Mo₄GaGeC₂ (P6̄m2, hexagonal), Sb on the Ge site (SbGe), site fraction 1/4 by r2SCAN+SOC => density of states within about 0.4 eV of the Fermi energy 0.560 states/eV per atom